1. bare W(110), HfCl4 adsorbed on a full inhibitor layer of (3-aminopropyl)triethoxysilane (bound by APTES → SiC7H18NO2* + C2H5O*; 1.3 per nm²), 1.48 nm² cell: r2SCAN+rVV10 (remark: not checked against measurements; the adsorbed precursor has a lower state, perhaps behind a barrier; the reference layer relaxed to a lower form) molecular E_ads, negative for exothermic adsorption -0.50 eV
2. Ru(0001), with a quarter layer of O in hcp hollows (2×2), MoCl5 adsorbed on a full inhibitor layer of aniline (bound by aniline → C6H6N* + ½ H2; 4.0 per nm²), 1.76 nm² cell: r2SCAN+rVV10 (remark: not checked against measurements; the adsorbed precursor is ionized, so this holds only at about one per cell) molecular E_ads, negative for exothermic adsorption -1.67 eV
3. amorphous SiO2 with 4.1 OH per nm², TiI4 adsorbed on a full inhibitor layer of (dimethylamino)trimethylsilane (bound by SiMe3(NMe2) + H* → SiC3H9* + C2H7N; 2.8 per nm²), 1.45 nm² cell: rev-vdW-DF2//r2SCAN+rVV10 (remark: not checked against measurements; one patch of a glass that a learned potential made; the slab has a lower form) molecular E_ads, negative for exothermic adsorption -0.42 eV
4. amorphous HfO2 surface with an OH density of 6.7 nm⁻², HfCl4 adsorbed on a full inhibitor layer of pivalic acid (bound by tBuCOOH + OH* → C5H9O2* + H2O; 3.3 per nm²), less one molecule per cell,, lateral cell area: 1.19 nm²: ωB97M-V//r2SCAN+rVV10 (remark: not checked against measurements; includes a rearrangement of the surface; one patch of a glass that a learned potential made) molecular E_ads, negative for exothermic adsorption -2.12 eV
5. bare cubic TaN(100), distorted, MoCl5 adsorbed on a full inhibitor layer of bis(dimethylamino)dimethylsilane (bound by SiMe2(NMe2)2 → SiC4H12N* + C2H6N*; 1.3 per nm²), less one molecule per cell,, 1.54 nm² cell: rev-vdW-DF2//r2SCAN+rVV10 (remark: not checked against measurements; its electronic state is in doubt; the ideal slab's distortion is peculiar to this cell) molecular E_ads, negative for exothermic adsorption -7.55 eV
6. amorphous Al2O3 surface with an OH density of 7.2 nm⁻², MoOF4 adsorbed on a full inhibitor layer of acetic acid (bound by AcOH + OH* → C2H3O2* + H2O; 5.4 per nm²), lateral cell area: 1.11 nm²: optB88-vdW//r2SCAN+rVV10 (remark: not checked against measurements; one patch of a glass that a learned potential made; the reference layer relaxed to a lower form; the slab has a lower form) molecular E_ads, negative for exothermic adsorption -1.14 eV
7. bare (100) face of TiN, ZrCl4 adsorbed on a full inhibitor layer of aniline (bound by aniline → C6H6N* + ½ H2; 4.5 per nm²), lateral cell area: 1.78 nm²: optB88-vdW//r2SCAN+rVV10 (remark: not checked against measurements) molecular E_ads, negative for exothermic adsorption -0.47 eV
8. hydroxylated hexagonal La2O3(0001) (10.0 OH/nm²), tricarbonyl(trimethylenemethane)ruthenium adsorbed, lateral cell area: 1.20 nm²: r2SCAN+rVV10 (remark: not checked against measurements; includes a rearrangement of the surface; the slab has a lower form; the surface has many forms, and lower ones may exist) molecular E_ads, negative for exothermic adsorption -0.76 eV